First-principles data

r²SCAN+rVV10 gives CsHg2PuCl8 (P-1) a ΔHf of -1.6 eV atom⁻¹.